Computed values

HSE06 (relaxed in HSE06) run on F_O defect in a-Ga-Zn-O (Ga/Zn = 1/1), at an O site originally bonded to Ga at 1.83 Å, Ga at 1.88 Å, Zn at 1.99 Å (remark: a learned potential made the glass; not checked against measurements; one site in one model) finished: Fermi level, counted upwards from the conduction band minimum, at which the ion takes two electrons and parts into a neutral O vacancy and a distant ion (charge +1) = 0.19 eV